A random substitutional alloy of Cu2ZrIn0.5Al0.5 (Fm-3m) was studied in r2SCAN meta-GGA, where its mean atomic volume equals 15.6 Å³ per atom.